[DFT (r2SCAN)] SrPd5 [P6/mmm], (0001) surface: specific surface energy = 1.5 J m⁻²
[DFT (r2SCAN)] (100) tetragonal TaNb surface [P42/mmc]: specific surface energy = 2.5 J m⁻²